TM gives tetragonal Al3Cu2Ni2 (I4mm, No. 107) (+1.2% biaxial strain in the (001) plane) a calculated band gap E_g of 0.00 eV.
r²SCAN predicts that orthorhombic InAl3PBi3 (Pmm2, No. 25) has a calculated band gap E_g of 0.00 eV.
HSE gives monoclinic Zn3HgBeSe5 (C2, No. 5) (C2 order with 50% unlike pairs) a calculated band gap E_g of 1.98 eV.
r2SCAN+rVV10 predicts that monoclinic As2SeOBr2 (Pm, No. 6) has a calculated band gap E_g of 1.42 eV.